When the reaction Si-H* + Hf(NEtMe)4 → Si-Hf(NEtMe)3* + HNEtMe (ligand exchange on a hydrogen-ended surface) on H-ended Si(111), one H bonded to each top-layer Si atom (A = 1.15 nm² per surface cell) is calculated with r2SCAN+rVV10 (remark: not checked against measurements), the overall barrier height, largest energy difference between any state and a later, higher one, counting desorption is 0.76 eV.

When the reaction O-H* + Hf(MeCp)2Me2 → O-Hf(MeCp)2Me* + CH4 (Hf(MeCp)2Me2 = dimethylbis(methylcyclopentadienyl)hafnium) on non-crystalline Ta₂O₅ with 4.7 surface OH groups per square nanometer (lateral cell area 1.27 nm², under 10 Pa of gas) is calculated with transition-state theory on HSE06-D3(BJ)//r2SCAN+rVV10 (remark: r2SCAN+rVV10 missed its lab check on sticking probabilities; one patch of a glass that a learned potential made; the saddle covers only part of the step; the slab has a lower form), the Arrhenius Ea of the reaction from the adsorbed state at 250 °C is 0.35 eV, the log10 of the first-order rate constant for reaction of the adsorbed species, in s⁻¹, at 250 °C is 8.7, the log10 of the reverse rate constant in s⁻¹ at 250 °C is -10.3 and the decadic logarithm of the reaction probability per incident molecule at 250 °C is 0.0.

When the transition state of the gas-phase reaction CoCp(CO)2 + SiH(NH2)3 → CoH(CO)2 + Si(NH2)3(cyclo[CHCHCHCHCH]) (singlet path; second reactant: a molecular model of a hydride on nitride; surface modeled: silicon nitride) is calculated with ωB97X-D3(BJ) (remark: another of the model's groups binds in the highest saddle, which may lie too low), the length of the developing silicon–carbon bond is 2.12 Å and the Mayer bond order of the forming Si-C bond is 0.59.

We ran LAK on r2SCAN geometries on an O atom (bonded to 1 In and 3 Ga at 1.95 to 2.26 Å) in amorphous In-Ga-Zn-O (In:Ga:Zn = 3:1:2) (quenched structure 2, no defects) (remark: such values missed their lab check; a learned potential made the glass) and found that its ¹⁷O QCC (C_Q) is 1.61 MHz.